AcRuO3 [Pm-3m, #221]
functional: DFT (r2SCAN)
volume: 12.9 Å³/atom

KFeO2 [Pna21, #33]
functional: the RPA on the spins' coupling (on r2SCAN+U's orbitals)
lead of parallel spins by the RPA: -318 meV per magnetic atom
coupling across one anion by the RPA: -79.6 meV

ZrTaV2Se6 [P63, #173]
functional: r2SCAN+rVV10
largest atomic moment: 2.21 μB
magnetisation: 0.00 T
size of the spin polarisation at Fermi level: 0.00 %
lead of parallel spins over the best other order: -34 meV per magnetic atom

ZrTcZn4 [F-43m]
functional: PBEsol+DMFT at 600 K with a fixed double counting
magnetic ions' share of the states at the poorer edge of the gap by DMFT, taken as 0 if there is no gap or a wide band sets it: 0.00 %